Calculated properties

formula  symmetry  case  functional  result  experimental value
CuCd5  P-3m1, trigonal  -  optPBE-vdW  D(E) averaged from about 0.2 eV below to about 0.2 eV above E_F 0.324 states/eV per atom  -
4H-SiC  -  -  DD-r²SCANH  theoretical energy band gap 3.44 eV  band gap = 3.1 eV (4H, 298 K)
Sr3SeTe2  P-3m1  -  DFT-PBEsol  min. optical phonon freq. at Γ (imag. as negative) 66.74 1/cm; relative permittivity ε_r (electronic contribution, averaged over directions) 6.047; n_avg (long-wavelength limit, mean over directions) 2.459; double refraction (n_e − n_o) -0.010  -
MgSr5O6  C2/m, monoclinic  biaxially strained by +2% in the (100) plane  DFT-HSE06  theoretical energy band gap 4.81 eV  -
Al2AuNb  P4/mmm, tetragonal  -  DFT-HSE06  V/N 16.3 A^3/atom  -
Ta2VMo3  P4/mmm  -  DFT-r2SCAN  basal-plane resistivity due to electron-phonon scattering at 300 K 5.810 uOhm cm; phonon-limited resistivity along the c axis at 300 K 7.070 uOhm cm; dimensionless electron–phonon coupling λ_el-ph 0.354; conduction-electron mean free path at 300 K 12.07 nm  -
AgAuSr  P-1, triclinic  -  DFT-HSE06  theoretical energy band gap 0.00 eV  -
AlZnV4N2  P-6m2, hexagonal  -  PBEsol+DMFT  maximum long-time d-shell magnetic moment in the paramagnetic phase 0.237 μB; largest instantaneous d-shell magnetic moment 1.873 μB; quasiparticle mass renormalisation 1.329  -